{"compound": "Ir", "space_group": "Fm-3m", "system": "cleavage on the (110) plane, cut between atomic planes 1.36 Å apart", "method": "DFT (r2SCAN)", "remark": "not checked against measurements; r2SCAN probably overstates the clean faces' magnetism", "work of cleavage into two relaxed (1×1) surfaces [J/m2]": 6.35, "rigid W_sep (both faces together, unrelaxed) [J/m2]": 6.78, "ideal cleavage strength (rigid separation) [GPa]": 40.8, "separation δ at maximum traction [Å]": 0.52, "ideal work of separation per severed bond (no relaxation) [eV]": 0.74}
{"compound": "hexagonal ZrB2", "space_group": "P6/mmm", "system": "brittle cleavage parallel to the (10-10) crystallographic plane, AlB2-type, stepped cleavage, 3.17 × 7.10 Å surface cell", "method": "RPBE on rescaled r2SCAN geometries", "remark": "not checked against measurements; may be of another magnetic state", "ideal work of separation to form two relaxed surfaces in the most favorable configuration found with r2SCAN [J/m2]": 6.64}
{"compound": "cubic Rh", "space_group": "Fm-3m", "system": "brittle cleavage parallel to the (211) crystallographic plane, fracture between adjacent planes of atoms initially 0.78 Å apart", "method": "r2SCAN+rVV10 on r2SCAN geometries", "remark": "not checked against measurements; r2SCAN probably overstates the clean faces' magnetism", "work of cleavage into two relaxed (1×1) surfaces [J/m2]": 6.03, "rigid W_sep (both faces together, unrelaxed) [J/m2]": 6.19, "ideal cleavage strength (rigid separation, estimated at the opening where the r2SCAN stress peaks) [GPa]": 35.8}
{"compound": "hexagonal MoP", "space_group": "P-6m2", "system": "brittle cleavage parallel to the (11-20) crystallographic plane, WC-type structure, cut between atomic planes 1.62 Å apart, with Mo and P outermost on both sides, reconstructed in a cell of 3.18 × 11.21 Å", "method": "DFT (r2SCAN)", "remark": "not checked against measurements; r2SCAN probably overstates the clean faces' magnetism; may depend on the slab's thickness", "ideal work of separation to form two relaxed surfaces in the most favorable configuration found with r2SCAN [J/m2]": 4.82}